{"compound": "VFe", "system": "(110) film, about 10 Å thick", "method": "DFT-PBE", "remark": "doubtful", "E_vac − E_F [eV]": 4.47}
{"compound": "orthorhombic Cd3SeTe2(0 1 0) surface", "space_group": "Imm2", "system": "20.2 Å slab", "method": "DFT (LDA)", "ionization potential (IP) [eV]": 5.50}
{"compound": "akimotoite (magnesium metasilicate)", "method": "DFT-PBE", "formation energy from the elements [eV/atom]": -2.65, "measured": "formation enthalpy -1486.6 kJ/mol (ilmenite, 298.15 K)"}
{"compound": "orthorhombic arsenic nitride (AsN)", "space_group": "Cmc2_1", "method": "DFT (LDA)", "formation energy from the elements [eV/atom]": 0.16}
{"compound": "hexagonal boron nitride (BN)", "space_group": "P-6m2", "system": "two-dimensional crystal, 1L nanosheet", "method": "DFT (LDA)", "electron band mass [m₀]": 0.93}
{"compound": "In4Te2SeS", "space_group": "Pm", "system": "sheet, 2 layers", "method": "HSE06@PBE", "remark": "doubtful", "E_vac − E_CBM [eV]": 4.14}
{"compound": "Li2Ca", "system": "(10-10) thin film, thickness ~11 Å, Y replacing the outermost Ca atoms", "method": "DFT-PBE", "E_vac − E_F [eV]": 3.09}
{"compound": "hcp Al", "space_group": "P63/mmc", "method": "revPBE+D3(BJ)", "DOS near E_F (about ±0.2 eV) [states/eV per atom]": 0.397, "average band velocity magnitude at E_F [10⁵ m/s]": 14.77}